DFT results

formula & case & theory & remark & initial-state Ga 1s binding-energy shift (relative to its element's mean in the defect-free film) [eV] & initial-state Ga 1s binding-energy shift (relative to the same atom without the defect) [eV] \\
\hline
amorphous InGaO_x (In/Ga = 1/5) & Ga atom (bonded to 4 O; 3.27 Å from the defect) at interstitial H (charge -1; as H on metal; nearest metals Ga at 1.6 Å, In at 2.3 Å, Ga at 3.0 Å, In at 3.1 Å and Ga at 3.2 Å) & r2SCAN & not checked against measurements; a learned potential made the glass; usually not the lowest form at this charge; without the cell's charged background, about 0.2 eV higher per unit of positive charge; with the core hole its sign may differ & 0.02 & 0.00 \\
amorphous In-Ga-Zn-O (In:Ga:Zn = 2:3:1) & Ga atom (bonded to 4 O; 3.02 Å from the defect) at interstitial H (charge -1; as a hydroxyl; nearest metals Ga at 2.5 Å, In at 2.7 Å, In at 2.8 Å, In at 3.0 Å and Ga at 3.0 Å) & r2SCAN & not checked against measurements; a learned potential made the glass; it may ionize in a larger cell; metals trap two of the electrons, and in HSE06 such forms are almost never as stable as charge +1; without the cell's charged background, about 0.2 eV higher per unit of positive charge; with the core hole its sign may differ & 0.06 & 0.03 \\
amorphous Ga-Zn oxide (Ga:Zn = 5:1) & Ga atom (neighbours O at 1.83, 1.84, 1.86 and 1.87 Å; nearest metal Ga at 2.88 Å; 2.1 Å from the defect) at an O vacancy (charge +2; the missing O was bonded to 4 Ga; nearest metals Ga at 2.0 Å, Ga at 2.1 Å, Ga at 2.3 Å, Ga at 2.4 Å and Ga at 3.6 Å) & r2SCAN & not checked against measurements; a learned potential made the glass; without the cell's charged background, about 0.2 eV higher per unit of positive charge; with the core hole its sign may differ & 0.61 & 0.63 \\